formula	case	theory	remark	result
clean InP(110) slab	Si atom (bonded to 2 N and 2 C) of intact adsorbed SiMe2(NMe2)2, coverage 0.68 per nm²	r²SCAN on r²SCAN+rVV10 geometries	-	net Bader charge of the silicon atom in the ground state 2.93 e; q_Bader(Si) with the core hole (hole charge included) 2.37 e; adsorbate Bader electron gain in the core-hole state (overstates charge transfer) 0.14
α-quartz SiO₂	Kᵢ-C(O) complex, charge -1, atom: Si with 3 O at 1.64 to 1.68 Å and 1 C at 1.75 Å, part of the defect	DFT (r2SCAN)	-	net Bader charge on Si in the ground state 3.08 e; change in Si Bader charge relative to the perfect crystal -0.15 e
structurally distorted (100)-oriented cubic TaN with a bare surface	Si atom (in ClSi; bonded to Cl, and to 2 N of the surface) of reacted SiCl2 (split into ClSi (on N and Ta) and Cl (on Ta)), coverage 0.65 per nm²	r²SCAN on r²SCAN+rVV10 geometries	the thin slab distorts; the surface is metastable, as it has a lower form; includes a rearrangement of the slab; other products may be lower	net Bader charge of the silicon atom in the ground state 1.72 e; q_Bader(Si) with the core hole (hole charge included) 1.44 e; adsorbate Bader electron gain in the core-hole state (overstates charge transfer) 1.09
clean (010) face of orthorhombic NiSi (Pnma, shortest axis b)	Si atom (bonded to 4 O) of intact adsorbed Si(OEt)4, coverage 0.44 per nm²	r²SCAN on r²SCAN+rVV10 geometries	the thin slab distorts; the surface is metastable, as it has a lower form	net Bader charge of the silicon atom in the ground state 3.19 e; q_Bader(Si) with the core hole (hole charge included) 3.34 e; adsorbate Bader electron gain in the core-hole state (overstates charge transfer) 0.38
bare β-Si3N4(10-10)	surface Si atom (bonded to 3 N, and to Cl of the adsorbate; 0.4 Å above the adsorbate-free surface's top heavy atom; Si-N 1.68 to 1.73 Å, Si-adsorbate Cl 2.20 Å) beside reacted ZrCl4 (split into Cl2Zr (on N and Si) and 2 × Cl (on Si)), coverage 0.76 per nm²	r²SCAN on r²SCAN+rVV10 geometries	other products may be lower	net Bader charge of the silicon atom in the ground state 3.04 e; q_Bader(Si) with the core hole (hole charge included) 2.86 e